Calculated properties

[HISS] an O vacancy with added 2 F near the interface of amorphous ZrO2 on amorphous SiO2, 0.3 Å into the amorphous ZrO2 from interface 1 (remark: one site in one model; shallow levels aren't counted): stable charge q between the valence and conduction band edges of a-ZrO₂ = 0.00 e